## Ru(0001) (clean surface), tris(acetylacetonato)ruthenium adsorbed on a full inhibitor layer of (dimethylamino)trimethylsilane (bound by SiMe3(NMe2) → SiC5H14N* + ½ H2; 1.9 per nm²), supercell area 1.57 nm², p_gas = 10 Pa
transition-state theory on r2SCAN+rVV10 results
remark: not checked against measurements; with estimated vibrations
log10(equilibrium coverage) of the molecularly adsorbed species at 250 °C, as a fraction of sites and with reactions neglected: -7.8

## bare TaN(100) (cubic, distorted), reaction HfCpCl3 → C5H4Cl3Hf* + H* (by C-H scission, with the H going to the surface's N; HfCpCl3 = trichloro(cyclopentadienyl)hafnium), supercell area 1.54 nm², p_gas = 10 Pa
transition-state theory on optB88-vdW//r2SCAN+rVV10 results
remark: r2SCAN+rVV10 missed its lab check on sticking probabilities; a structure isn't fully relaxed; its electronic state is in doubt; the ideal slab's distortion is peculiar to this cell; the product can fall back, so it assumes a further step that takes 1 s; with estimated vibrations
log10 of the site-normalized net reaction rate in s⁻¹ at 150 °C, with competing channels neglected: -7.4
log10 of the site-normalized net reaction rate in s⁻¹ at 250 °C, with competing channels neglected: -5.8
log10 of the site-normalized net reaction rate in s⁻¹ at 350 °C, with competing channels neglected: -4.8
log10 of the site-normalized net reaction rate in s⁻¹ at 450 °C, with competing channels neglected: -4.0

## Cu(111) (clean surface), reaction C6H13S* → C6H13* + S* at a full inhibitor layer of hexanethiol (bound by HexSH → C6H13S* + ½ H2; 6.1 per nm²), lateral cell area: 1.48 nm²
transition-state theory on optB88-vdW//r2SCAN+rVV10 results
remark: r2SCAN+rVV10 missed its lab check on layers' densities and losses; the product can fall back, so it assumes a further step that takes 1 s; the products may lie far above their lowest places; with estimated vibrations
log10 of the site-normalized net reaction rate in s⁻¹ at 150 °C, with competing channels neglected: -14.6

## Mo(110), with half a layer of O in threefold hollows (2×1), reaction Hf(NMe2)4 → HfC6H18N3* + C2H6N* (Hf(NMe2)4 = tetrakis(dimethylamido)hafnium) at a full inhibitor layer of butanethiol (bound by BuSH → C4H9S* + ½ H2; 5.0 per nm²), 1.82 nm² cell, gas at 10 Pa
transition-state theory on rev-vdW-DF2//r2SCAN+rVV10 results
remark: not checked against measurements; from a constrained structure, not a true saddle; the inhibitors move aside, over an unknown barrier; with estimated vibrations
log10 of the forward rate constant from the adsorbed state (s⁻¹) at 250 °C: -54.3

## Pt(111) (clean surface), reaction [C4H7O]* + MoO2Cl2 → Cl* + [C4H7O]MoO2Cl* at a full inhibitor layer of butanal (bound by butanal → C4H7O* + ½ H2; 5.4 per nm²), less one molecule per cell,, supercell area 1.67 nm², p_gas = 10 Pa
transition-state theory on r2SCAN+rVV10 results
remark: not checked against measurements; from a constrained structure, not a true saddle; the reference layer relaxed to a lower form; the top may be a constrained point on the way into the layer; with estimated vibrations
activation energy of the reaction from the adsorbed state, from the local Arrhenius slope at 400 °C: 0.62 eV
log10 A (s⁻¹), reaction from the adsorbed state, 400 °C: 13.2
log10 of the forward rate constant from the adsorbed state (s⁻¹) at 400 °C: 8.6
decadic logarithm of the reverse reaction rate constant, k in s⁻¹, at 400 °C: 11.1
log10 of the gross forward rate per site in s⁻¹ at 400 °C, not corrected for the reverse reaction: 0.1

## W(110) (clean surface), reaction [C4H9S]* + AlCl3 → Cl* + [C4H9S]AlCl2* at a full inhibitor layer of butanethiol (bound by BuSH → C4H9S* + ½ H2; 6.1 per nm²), less one molecule per cell,, supercell area 1.48 nm², p_gas = 10 Pa
transition-state theory on optB88-vdW//r2SCAN+rVV10 results
remark: not checked against measurements; from a constrained structure, not a true saddle; the reference layer relaxed to a lower form; the top may be a constrained point on the way into the layer; with estimated vibrations
activation energy of the reaction from the adsorbed state, from the local Arrhenius slope at 250 °C: 0.51 eV
log10 of the forward rate constant from the adsorbed state (s⁻¹) at 250 °C: 7.1
log10 of the reactive sticking coefficient at 250 °C: -4.9

## amorphous MoO3 with 4.1 OH per nm² (a model of molybdenum's native oxide), carrying the product of O-H* + Ru(EtCp)(dmpd) → O-Ru(EtCp)* + Hdmpd, reaction Ru(EtCp)* + H2 → RuH(EtCp)* + H* (with that H on an atom that held the fragment), lateral cell area: 1.46 nm²
optB88-vdW//r2SCAN+rVV10 results
remark: not checked against measurements; one patch of a glass that a learned potential made; the precursor's own reaction is doubtful
energy change of reaction from isolated reactants to adsorbed products: -0.18 eV

## a-HfO2 with a surface OH coverage of 6.7 per nm², reaction O-H* + HfCp(OMe)3 → O-Hf(C5H5)(OMe)2* + MeOH (HfCp(OMe)3 = (cyclopentadienyl)trimethoxohafnium) at a full inhibitor layer of (dimethylamino)trimethylsilane (bound by SiMe3(NMe2) + H* → SiC3H9* + C2H7N; 2.5 per nm²), less one molecule per cell,, lateral cell area: 1.19 nm²
rev-vdW-DF2//r2SCAN+rVV10 results
remark: not checked against measurements; one patch of a glass that a learned potential made
transition-state energy relative to the separated reactants: -0.38 eV
activation energy Ea referenced to the adsorbed state: 0.82 eV
transition-state energy difference between the inhibited and uninhibited surfaces (inhibited − uninhibited, each at its best site): 1.12 eV
net reaction energy with reactants and products at infinite separation: 0.04 eV

## methylated amorphous SiO2 (a model of SiOCH), with 2.8 Si-CH3 and 1.4 OH per nm², carrying the product of O-H* + Mo(PhEt)2 → O-Mo(PhEt)(PhEt·H)*, reaction Mo(PhEt)(PhEt·H)* + H2 → MoH(PhEt)* + PhEt·H2, supercell area 1.45 nm², p_gas = 10 Pa
transition-state theory on r2SCAN+rVV10 results
remark: not checked against measurements; a lower path may exist; one patch of a glass that a learned potential made; the precursor's own reaction is doubtful; the slab may have a lower form
log10 of the site-normalized net reaction rate in s⁻¹ at 150 °C, with competing channels neglected: -7.8
log10 of the site-normalized net reaction rate in s⁻¹ at 250 °C, with competing channels neglected: -5.8
log10 of the site-normalized net reaction rate in s⁻¹ at 350 °C, with competing channels neglected: -4.5
log10 of the site-normalized net reaction rate in s⁻¹ at 450 °C, with competing channels neglected: -3.6

## clean (110) surface of NiAl, MoO2Cl2 adsorbed on a full inhibitor layer of aniline (bound by aniline → C6H6N* + ½ H2; 4.3 per nm²), less one molecule per cell,, lateral cell area: 0.92 nm²
rev-vdW-DF2//r2SCAN+rVV10 results
remark: not checked against measurements
molecular E_ads, negative for exothermic adsorption: -1.93 eV

## Co(0001) (clean surface), reaction CoCp2 → Co(C5H5)* + C5H5* (CoCp2 = bis(cyclopentadienyl)cobalt) at a full inhibitor layer of acetic acid (bound by AcOH → C2H3O2* + ½ H2; 6.8 per nm²), supercell area 1.47 nm², p_gas = 10 Pa
transition-state theory on rev-vdW-DF2//r2SCAN+rVV10 results
remark: not checked against measurements; a structure isn't fully relaxed; a surface atom is drawn up, over an unknown barrier; from a constrained structure, not a true saddle; its electronic state is in doubt; with estimated vibrations
log10 of the forward rate constant from the adsorbed state (s⁻¹) at 250 °C: -31.6

## clean (100) surface of TiN, reaction [C4H9S]* + RuCpEt(CO)2 → [C4H9S]Ru(C5H5)Et(CO)* + CO (RuCpEt(CO)2 = dicarbonyl(cyclopentadienyl)(ethyl)ruthenium) at a full inhibitor layer of butanethiol (bound by BuSH → C4H9S* + ½ H2; 5.6 per nm²), less one molecule per cell,, lateral cell area: 1.78 nm²
rev-vdW-DF2//r2SCAN+rVV10 results
remark: not checked against measurements; a higher saddle may lie on the way; from a constrained structure, not a true saddle; the reference layer relaxed to a lower form
transition-state energy relative to the separated reactants: 3.08 eV